Crystal & Space group & System & Theory & Remark & Surface formation energy [J/m²] \\
\hline
CsSnFBr2 & P21/m & (010) surface, 8.7 Å film & vdW-DF3-opt1 & doubtful: it includes the strain energy of another functional's geometry & 0.3 \\